[r2SCAN] ordered La₃SnTe₁.₅S₀.₅ (P1̄), neutral Sn_Te (site 1 of 2), 36 atoms per supercell: average outward displacement of the defect's nearest neighbors = -0.084 Å, greatest distance moved by any host atom = 0.112 Å
[r2SCAN] Cr₂CoC (Pnma), (100) surface, slab thickness = 7.7 Å (remark: doubtful): work function = 4.75 eV
[PET-OMat-S (machine-learned potential)] In₂GaPAs₂ (Pm): ΔH_f = -0.25 eV atom⁻¹
[LDA] Ba₄N₂FBr (R3̄m), As_N, substituted fraction x = 1/8: calculated largest gap near E_F = 0.858 eV, calculated ε(lowest unoccupied) − ε(highest occupied) = 0.858 eV
[r2SCAN] ordered MgGe₀.₅Si₀.₅N₂ (Pmn2₁), (110) surface, slab thickness = 8.4 Å: electron affinity = 2.45 eV
[PBEsol] Sc₄AgGa₂Al (R3̄m), neutral V_Ag, 32 atoms per supercell: electronic DOS in a window of about ±0.4 eV centered on the Fermi energy = 0.748 states/eV per atom
[PBEsol] LiTiFePt (F4̄3m), (110) surface, slab thickness = 8.3 Å: electronic DOS in a window of about ±0.2 eV centered on the Fermi energy = 0.912 states/eV per atom, spin polarisation of the electronic states near the Fermi level = -54.48 %, highest spin moment of any atom = 2.505 Bohr magnetons
[rev-vdW-DF2] Sr3MgIn2 (P2/m): calculated E_g = 0.00 eV